Computed values

CaGeO3 perovskite (space group Pnma) by DSH -> computed maximum gap around the Fermi energy 5.242 eV, computed ε(lowest unoccupied) − ε(highest occupied) 5.242 eV
Rb2LiTiCl6 (rubidium lithium titanium chloride) (space group P-3m1), V_Rb^{×}, 30-atom cell by r2SCAN -> computed maximum gap around the Fermi energy 2.145 eV, computed ε(lowest unoccupied) − ε(highest occupied) 0.000 eV
LiLaC2O6 (space group C2/c), O_i^{×}, 40-atom cell by HSE06 -> computed maximum gap around the Fermi energy 6.500 eV, computed ε(lowest unoccupied) − ε(highest occupied) 6.500 eV
La2ZnPtO6 (space group P21/c), S substituting for O (site 3 of 3), 1 in 24 by PBEsol -> computed maximum gap around the Fermi energy 1.458 eV, computed ε(lowest unoccupied) − ε(highest occupied) 1.458 eV
K2WO3S (space group P-1) by HISS -> computed maximum gap around the Fermi energy 5.219 eV, computed ε(lowest unoccupied) − ε(highest occupied) 5.219 eV
AgAlSe2 (space group P-4m2) by DD-RSH-CAM -> computed maximum gap around the Fermi energy 2.255 eV, computed ε(lowest unoccupied) − ε(highest occupied) 2.255 eV; vs experimental value: AgAlSe2 (chalcopyrite, I-42d): band gap = 2.55 eV
Ca2MgS3 (calcium magnesium sulfide) (space group P-3m1), Cl_S (next to 6 Ca), 1 in 12 by HSE06 -> computed maximum gap around the Fermi energy 3.483 eV, computed ε(lowest unoccupied) − ε(highest occupied) 0.000 eV
Cd3Hg3Zn2Se8 (cadmium mercury zinc selenide) (space group Cmm2), P_Se (next to 2 Cd, 1 Hg and 1 Zn), 1 in 16 by r2SCAN -> computed maximum gap around the Fermi energy 0.495 eV, computed ε(lowest unoccupied) − ε(highest occupied) 0.000 eV
Cs4AuBr3 (cesium gold bromide) (space group Cmmm), Se_Br (site 1 of 2), 1 in 12 by r2SCAN -> computed maximum gap around the Fermi energy 2.784 eV, computed ε(lowest unoccupied) − ε(highest occupied) 0.602 eV
GaSF, Cd substituting for Ga in a sheet, 1 in 12 by PBEsol (remark: doubtful: the moment doesn't fit the electron count, so bands are partly filled on this k-mesh) -> computed maximum gap around the Fermi energy 3.379 eV, computed ε(lowest unoccupied) − ε(highest occupied) 0.000 eV
Zn6S3Se2Te (space group Cm), Cl_S (site 2 of 3), 1 in 9 by r2SCAN+D3(BJ) -> computed maximum gap around the Fermi energy 1.456 eV, computed ε(lowest unoccupied) − ε(highest occupied) 0.000 eV
Al3PAs2 (space group Pm) by DD-PBE0 -> computed maximum gap around the Fermi energy 2.087 eV, computed ε(lowest unoccupied) − ε(highest occupied) 2.087 eV
Mg2SiO4 (space group Cmc2_1), Mn_Si, 1 in 6 by r2SCAN+rVV10 -> computed maximum gap around the Fermi energy 2.424 eV, computed ε(lowest unoccupied) − ε(highest occupied) 2.424 eV; vs experimental value: undoped Mg2SiO4 (forsterite, Pnma): band gap = 8.8 eV
GaP (gallium phosphide) by PBE0 -> computed maximum gap around the Fermi energy 3.061 eV, computed ε(lowest unoccupied) − ε(highest occupied) 3.061 eV; vs experimental value: band gap = 2.26 eV (zinc blende, indirect)
FrAsSe3 (space group P2_1), Se_As^{×}, 30-atom cell by DD-RSH-CAM (remark: doubtful) -> computed maximum gap around the Fermi energy 1.457 eV
InAlB2N4 (space group Pm) by HSE06 -> computed maximum gap around the Fermi energy 3.498 eV, computed ε(lowest unoccupied) − ε(highest occupied) 3.498 eV